* Ag3AsSe4 [No. 31], shells: Ag 4d Se 4p: PBEsol-1/2 on Ag 4d and Se 4p difference between the direct and fundamental band gaps (PBEsol-1/2 on Ag 4d and Se 4p) 0.12 eV